phosphorus in P2/m
functional: hybrid DFT (HSE06)
calculated monolayer energy gap: 1.53 eV

Cu₂MoO₇Se in P2₁/c
functional: hybrid DFT (HSE06)
calculated monolayer energy gap: 3.91 eV

copper(I) tetrathiomolybdate in I-42m
functional: hybrid DFT (HSE06)
calculated monolayer energy gap: 2.09 eV

BrNPa in R-3m
functional: hybrid DFT (HSE06)
calculated monolayer energy gap: 0.87 eV

Hf₂S₃Se₃ in Pm
functional: hybrid DFT (HSE06)
calculated monolayer energy gap: 1.34 eV

magnesium telluride in R-3m
functional: hybrid DFT (HSE06)
calculated monolayer energy gap: 3.77 eV

titanium tritelluride in P2₁/m
functional: r2SCAN+rVV10
calculated monolayer energy gap: 0.00 eV

C2H6BaN4O5 in P21/c
functional: hybrid DFT (HSE06)
calculated monolayer energy gap: 6.14 eV

arsenic trioxide in P2₁, layer: kind 1 of 2
functional: hybrid DFT (HSE06)
calculated monolayer energy gap: 5.02 eV

In₂Se₂Te in C2/m
functional: r2SCAN+rVV10
calculated monolayer energy gap: 0.80 eV
calculated monolayer direct band gap: 0.96 eV
calculated SOC-included band gap E_g of the monolayer: 0.84 eV

AsGeTe₂Zr₂ in P-4m2
functional: r2SCAN+rVV10
calculated monolayer energy gap: 0.00 eV

zinc telluride in R-3m
functional: r2SCAN+rVV10
calculated monolayer energy gap: 1.41 eV
calculated SOC-included band gap E_g of the monolayer: 1.13 eV